Computed values

formula  system  method  remark  minimum log10 ratio of the uptake rate on W(110) to that on Si3N4 at 150 °C  minimum log10 ratio of the uptake rate on W(110) to that on Si3N4 at 250 °C  minimum log10 ratio of the uptake rate on W(110) to that on Si3N4 at 350 °C  orders of magnitude by which uptake on W(110) is faster than on Si3N4 at 150 °C, upper limit  orders of magnitude by which uptake on W(110) is faster than on Si3N4 at 250 °C, upper limit  orders of magnitude by which uptake on W(110) is faster than on Si3N4 at 350 °C, upper limit
clean W(110) vs. a-Si3N4, σ(NH2) = 4.3 nm⁻², σ(NH) = 4.3 nm⁻²  initial uptake of HfI4 after the inhibitor acetylacetone (enol) (100 Pa; a full layer wherever it stays), precursor at 10 Pa  transition-state theory on optB88-vdW//r2SCAN+rVV10 (no better than guessing on published processes)  r2SCAN+rVV10 missed its lab check on sticking probabilities; first steps on ideal surfaces, not a film's selectivity; one patch of a glass that a learned potential made; the limits are for a further step that takes 1 s or no time; the slab has a lower form; this approach missed its lab check on selectivity; uptake on Si3N4 may be too high  -17.4  12.9  9.1  38.8  31.6  26.7